Calculated properties

We ran r2SCAN+rVV10 on an In atom (in Cl2In; bonded to 2 Cl, and to Ta of the surface) of reacted InCl3 (split into Cl2In (on Ta) and Cl (on Ta)) on distorted, bare (100) slab of cubic TaN (coverage 0.65 per nm²) (remark: the thin slab distorts; the surface is metastable, as it has a lower form; other products may be lower) and found that its bond distance R(In–Cl) is 2.80 angstrom, its interatomic distance of the In-Ta bond (adsorbate to substrate) is 3.13 angstrom and its height above the topmost non-hydrogen atom of the adsorbate-free surface is 2.3 angstrom.